At the r2SCAN + one-dimensional multiphonon theory with HSE06 coupling level, Cl replacing C paired with a Si vacancy in 4H-carborundum [P63mc] (hk pair with h on the C sublattice and k on the Si sublattice, net magnetic moment 2 μB when the charge is +1 and 1 μB when it is 0) (remark: the spin is unsure; other routes probably dominate; such values missed their lab check badly, and real capture can be far faster) shows a direct multiphonon capture cross-section at 300 K (hole capture at charge 0) of 1.9e-19 cm².

At the HSE06 + one-dimensional multiphonon theory level, Ca replacing Ga paired with a Ga vacancy in hexagonal gallium mononitride (N↑ − N↓ equivalent to 2 μB at q = -2 and 1 μB at q = -3) (remark: one charge is never the lowest (negative U); the pair isn't bound at some charges; from an extrapolated curve; depends on where the coupling is taken; such values missed their lab check badly, and real capture can be far faster) shows a direct multiphonon capture cross-section at 300 K (electron capture at charge -2) of 4.2e-23 cm², a direct multiphonon capture cross-section at 150 K (electron capture at charge -2) of 3.1e-24 cm², a direct multiphonon capture cross-section at 450 K (electron capture at charge -2) of 1.7e-22 cm², a direct multiphonon capture coefficient at 300 K (electron capture at charge -2) of 1.1e-15 cm³/s and an activation energy of the capture cross-section near 300 K (electron capture at charge -2) of 0.09 eV.

According to HSE06 + one-dimensional multiphonon theory, Sr on Zr's site in monoclinic ZrO2 [P21/c] (net spin 1 μB at charge -1 and 0 μB at charge -2) (remark: one charge is never the lowest (negative U); the host also self-traps holes; from an extrapolated curve; near or past the s-wave limit, so it only shows fast capture; such values missed their lab check badly, and real capture can be far faster) has a direct multiphonon capture cross-section at 300 K (hole capture at charge -2) of 7.4e-14 cm², a direct multiphonon capture cross-section at 150 K (hole capture at charge -2) of 1.6e-13 cm², a direct multiphonon capture cross-section at 450 K (hole capture at charge -2) of 4.5e-14 cm², a direct multiphonon capture coefficient at 300 K (hole capture at charge -2) of 4.8e-07 cm³/s and an activation energy of the capture cross-section near 300 K (hole capture at charge -2) of -0.03 eV.